First-principles data

LAK on r²SCAN geometries predicts that a Zn atom (bonded to 4 O; 1.80 Å from the defect) at an O vacancy (charge +2; the missing O was bonded to 2 Ga and 1 Zn; nearest metals Zn at 1.8 Å, Ga at 2.2 Å, Ga at 2.3 Å, Zn at 2.9 Å and Zn at 3.4 Å) in InGaZnO4 with an amorphous structure (remark: such values missed their lab check; a learned potential made the glass) has a quadrupole coupling C_Q of ⁶⁷Zn of -17.1 MHz.